Computed values

With r²SCAN+rVV10, we obtain for SrZnF4(001) on a SrTiO3(100) substrate a work of separation W_sep of 1.35 J/m², a smallest cross-interface atomic separation of 2.02 Å and an interfacial dipole of 0.375 eV.
Calculations on NbB2 on InAlAs2(001) with r2SCAN yield a γ_int of 1.49 J/m².
With r²SCAN+rVV10, we obtain for BaSnF6(01-12) on a Si(100) substrate, coincidence cell 3 a work of separation W_sep of 0.611 J/m², a smallest cross-interface atomic separation of 1.80 Å and an interfacial dipole of -1.03 eV.
Calculations on Au(110) on a BaS3(100) substrate, coincidence cell 3 with r²SCAN+rVV10 yield a smallest cross-interface atomic separation of 2.33 Å and an interfacial dipole of 0.556 eV.
With r²SCAN+rVV10, we obtain for the lutetium cobalt carbide LuCoC2 in Amm2, orthorhombic a heat of formation of -0.40 eV atom⁻¹.
Calculations on Mo3Ge(100) on a ScNbO4(010) substrate with r²SCAN+rVV10 yield a smallest cross-interface atomic separation of 2.14 Å and an interfacial dipole of 0.532 eV.
Calculations on CuAl(001) on a Hf3Te2(001) substrate with r²SCAN+rVV10 yield a work of separation W_sep of 0.907 J/m², a smallest cross-interface atomic separation of 2.56 Å and a Φ(CuAl) − Φ(Hf3Te2) of 0.409 eV.
With r²SCAN+rVV10, we obtain for SrMg2As2(0001) on a BaO(100) substrate a work of separation W_sep of 1.05 J/m², a smallest cross-interface atomic separation of 1.97 Å and an interfacial dipole of 2.32 eV.
With r²SCAN+rVV10 with HSE06 band edges, we obtain for Cd(0001) on rhombohedral GeTe(11-20) (remark: this method failed a lab check: a barrier's change between two metals on one substrate) an n-SBH of 0.327 eV.
With r²SCAN+rVV10, we obtain for Ga(001) on an YMg(110) substrate a work of separation W_sep of 2.24 J/m², a smallest cross-interface atomic separation of 2.63 Å and a Φ(Ga) − Φ(YMg) of 0.452 eV.
Calculations on Ni2B(101) on a hexagonal La(0001) substrate with r²SCAN+rVV10 yield a work of separation W_sep of 3.65 J/m², a smallest cross-interface atomic separation of 2.55 Å and a Φ(Ni2B) − Φ(La) of 1.60 eV.
With r²SCAN+rVV10, we obtain for BaO(100) on a PrSF(001) substrate, coincidence cell 2 a work of separation W_sep of 0.358 J/m², a smallest cross-interface atomic separation of 3.53 Å and an interfacial dipole of -1.31 eV.
With r²SCAN+rVV10 with HSE06 band edges, we obtain for the Ru(10-11)/ML α-In2Se3 (octahedral In down) contact (remark: the sheet didn't stay whole; this method failed a lab check: a barrier's change between two contacts, against spectra) an n-SBH of -0.228 eV and a p-SBH of 1.77 eV.
With r²SCAN+rVV10, we obtain for P63/mmc ScTe(10-11) on Fm-3m TiN(100) a work of separation W_sep of 1.21 J/m², a smallest cross-interface atomic separation of 2.19 Å and a Φ(ScTe) − Φ(TiN) of 0.663 eV.
Calculations on Au(111) on a NiBr2(0001) substrate, coincidence cell 2 with r²SCAN+rVV10 yield a smallest cross-interface atomic separation of 3.13 Å and an interfacial dipole of 0.173 eV.
With r²SCAN+rVV10 with HSE06 band edges, we obtain for the rhombohedral Al2O3(0001)/SnO2(100) heterointerface a valence band offset ΔEv (positive if lower in SnO2) of 1.66 eV and a conduction band offset ΔEc (positive if lower in SnO2) of 7.00 eV.
With r²SCAN+rVV10 with HSE06 band edges, we obtain for Ni(111)/Y2O3(110) (bixbyite structure) an n-SBH of 2.43 eV.
With r²SCAN+rVV10, we obtain for Fm-3m AgBr(110) on Fd-3m Ge(110), fit 2 a work of separation W_sep of 1.10 J/m², a smallest cross-interface atomic separation of 2.49 Å and an interfacial dipole of 0.347 eV.
With HSE06 with r²SCAN's spin-orbit shift, we obtain for a PtSe2/ZrNBr heterobilayer a calculated bandgap of ZrNBr of 2.58 eV and a calculated bandgap of PtSe2 of 1.74 eV.
Calculations on W5Si3(101) on a Ba3P2O8(0001) substrate with r²SCAN+rVV10 yield a smallest cross-interface atomic separation of 2.07 Å and an interfacial dipole of 3.66 eV.
With r²SCAN+rVV10, we obtain for YRh2(100) on a Ba3GeO(010) substrate a smallest cross-interface atomic separation of 2.23 Å and an interfacial dipole of 2.18 eV.
With r²SCAN+rVV10, we obtain for Ta2C(01-11) on a BaAg2(011) substrate a work of separation W_sep of 1.84 J/m², a smallest cross-interface atomic separation of 2.70 Å and a Φ(Ta2C) − Φ(BaAg2) of 2.20 eV.
Calculations on InSb(110) on a Ca3SnO(110) substrate with r²SCAN+rVV10 yield a work of separation W_sep of 1.21 J/m², a smallest cross-interface atomic separation of 3.08 Å and an interfacial dipole of 2.28 eV.
With r²SCAN+rVV10 with HSE06 band edges, we obtain for the ZnGeAs2(100)/Sr3Sn2O7(100) heterointerface a valence band offset ΔEv (positive if lower in Sr3Sn2O7) of 3.06 eV and a conduction band offset ΔEc (positive if lower in Sr3Sn2O7) of -0.0457 eV.
Calculations on a BiOCl/PtSSe heterobilayer with r²SCAN+rVV10 with HSE06 band edges (remark: this method failed a lab check: barrier for holes) yield a valence band offset ΔEv (positive if lower in BiOCl) of 2.18 eV.
Calculations on Mg(10-10) on a GaF3(01-12) substrate with r²SCAN+rVV10 (remark: this method failed a lab check: work of separation) yield a work of separation W_sep of 1.82 J/m².
With r²SCAN+rVV10, we obtain for bilayer CoNiS4 (remark: this method failed a lab check: work of separation) an ideal work of separation of 0.934 J/m².
With r²SCAN+rVV10 with HSE06 band edges, we obtain for the NaHoS2(0001)/rhombohedral Al2O3(0001) heterointerface (remark: 4f levels left out) a valence band offset ΔEv (positive if lower in Al2O3) of 1.15 eV and a conduction band offset ΔEc (positive if lower in Al2O3) of -3.93 eV.
With r2SCAN, we obtain for the (01-15) face of Y2MgNi16 intermetallic in R3m, rhombohedral a surface formation energy of 2.13 J/m².
With r²SCAN+rVV10, we obtain for bilayer MnPSe3 a normal stiffness of 45.2 GPa/nm, a shear stiffness Ks of 14.0 GPa/nm and an interlayer gap measured between outermost atom centers of 3.31 Å.
With r2SCAN, we obtain for the (102) face of chalcopyrite BeSiAs2 in I-42d, tetragonal a surface formation energy of 1.05 J/m².
Calculations on Mo3Ge on Si(001) with r²SCAN with HSE06 band edges yield an n-SBH of 0.678 eV and a p-SBH of 0.441 eV.